First-principles data

formula; symmetry; system; method; remark; result; experiment
orthorhombic NaAlAsI(110) slab; Fmmm; 5.9 Å thick layer; PET-OMAD-S (machine-learned potential); -; γ_surf 0.27 J/m²; -
SiSn; P63mc; (11-20) surface, 4.2 Å film, hydrogen-capped; HSE06@PBE; -; electron affinity (EA) 2.45 eV; -
monoclinic Ag₃In₂BiO₆; C2/m; -; vdW-DF-cx; doubtful: it includes the strain energy of another functional's geometry; E_f -1.02 eV per atom; -
r-BN; -; freestanding sheet, number of layers: 2; DFT-LDA; doubtful; electron affinity (EA) 1.66 eV; BN (cubic, F-43m): electron affinity -0.3 eV
rhombohedral La₂SbBi(112̄0) slab; R3̄m; 4.6 Å thick layer; GGA-PBEsol; -; theoretical electronic band gap 0.75 eV; -
tetragonal CrTaO₄(110) slab; I4₁md; 7.0 Å thick layer; GGA-PBEsol; -; γ_surf 1.36 J/m²; -
trigonal ordered Al₁.₅Ga₀.₅NP; P3m1; -; GGA-PBEsol; -; "c44 48.47 GPa; highest zone-center phonon frequency of the computed cell 684.0 cm^-1"; -
rhombohedral TiVC₂(101̄0) slab; R3̄m; 3.5 Å thick layer; DFT-LDA; -; WF 3.95 eV; -
monoclinic ordered Ga₀.₅Al₀.₅As₀.₈₇₅Sb₀.₁₂₅; Pm; Sn(Al) defect (site 3 of 4), 1 in every 8 substituted; GGA-PBEsol; -; "lattice parameter a 7.061 angstrom; length of lattice vector b 4.095 angstrom; unit-cell edge length c 13.47 angstrom; doped-site bond distance d_avg, averaged over the 4 nearest neighbours 2.643 angstrom; change in average atomic volume 2.037 %"; -
monoclinic Ba₂BiTaO₆; -; -; GGA-PBE; -; E_f -2.57 eV per atom; -
As; Cmce; sheet, 5 layers; PBE+D3(BJ); -; "mean distance to the closest neighbouring atom 2.487 angstrom; thickness excluding van der Waals radii 24.10 angstrom; average interlayer spacing 5.415 angstrom"; -
trigonal AgCu₂Al; P3m1; -; GGA-PBE; -; DOS within ~0.4 eV of E_F 0.317 states/eV per atom; -
Co2AgCu; P4mm; (110) surface, 7.6 Å film; r2SCAN meta-GGA; -; net magnetic moment μ 0.94 μB/atom; -
VNbN2; P3m1; (11-20) surface, 7.8 Å film; GGA-PBE; -; γ_surf 1.35 J/m²; -
1T-Nb₂CS₂; -; -; PBE+D3(BJ); -; DOS within ~0.2 eV of E_F 0.265 states/eV per atom; -
rhombohedral AuCu₃OS; R3m; -; GGA-PBE; -; "lattice parameter a 6.564 angstrom; unit-cell edge length c 8.484 angstrom"; -
orthorhombic PdSe₂; Pbca; neutral Cuᵢ defect, supercell of 24 atoms; r2SCAN meta-GGA; -; DOS within ~0.4 eV of E_F 0.540 states/eV per atom; -
luzonite AlGa3As4; P-43m; B substituting for Ga, 1 in 12; PET-OMAD-S (machine-learned potential); -; energy of substitution 1.37 eV; -
tetragonal Ni₃Al₅; P4/mmm; Au(Ni) defect (site 2 of 3), x_Au = 16.7%; r2SCAN meta-GGA; -; DOS within ~0.4 eV of E_F 0.344 states/eV per atom; -
rhombohedral Y₂Zn₁₇; R3̄m; -; r2SCAN meta-GGA; -; DOS within ~0.4 eV of E_F 0.223 states/eV per atom; -
orthorhombic ordered PdGe₀.₅Si₀.₅(010) slab; Pmc2₁; 12.5 Å thick layer; PET-OMAD-S (machine-learned potential); -; γ_surf 1.65 J/m²; -
ordered Hf₀.₅Zr₀.₅Se₀.₅S₁.₅; -; freestanding sheet; TPSS; -; electron affinity (EA) 5.27 eV; -
rhombohedral LiMoC₂(112̄0) slab; R3̄m; 7.7 Å thick layer; DFT-LDA; -; WF 5.05 eV; -
orthorhombic VCoSi(010) slab; Pnma; 8.8 Å thick layer; GGA-PBE; -; theoretical electronic band gap 0.00 eV; -